DFT results

HSE06 predicts that substitutional Pt (Pt(C)) in diamond (C) (charge -1, spin 3/2, about Td symmetry, nucleus: C with 3 C at 1.49 Å and 1 Pt at 1.88 Å, 1.88 Å from the atom with the most spin, mean of 4 alike) has a smallest-magnitude principal component of the carbon-13 HFC tensor of -1.79 MHz, an intermediate-magnitude principal value of the ¹³C hyperfine tensor of -1.79 MHz, a ¹³C hyperfine tensor eigenvalue with the largest absolute value of 31.7 MHz and a core spin-polarisation contribution to the ¹³C Fermi contact term of -14.3 MHz.